Calculations on Co4Rh (space group I4/m) (+2% biaxial strain in the (001) plane) with HSE yield a density of states within about 0.2 eV of the Fermi level of 0.495 states/eV per atom, a spin polarisation near the Fermi level of -53.07 %, a largest spin moment on one atom of 2.115 μB, an energy relative to the unstrained cell of 3.134 meV/atom and a mean in-plane stress, positive in tension of 1.534 GPa.